DFT results

The Sb(Al) defect in alpha-AlF3 was studied in DD-RSH-CAM, where its minimum Sb–F interatomic distance in charge state -3 equals 2.01 angstrom, its off-center distance of the Sb dopant, charge state -3 equals 1.28 angstrom, its minimum Sb–F interatomic distance in charge state -4 equals 2.00 angstrom and its off-center distance of the Sb dopant, charge state -4 equals 1.30 angstrom.